r2SCAN+rVV10 gives SrCa<sub>2</sub>ZnN in P4/mmm a real part of the dielectric function at 633 nm of 3.4 and an imaginary permittivity ε″ at 633 nm of 4.6.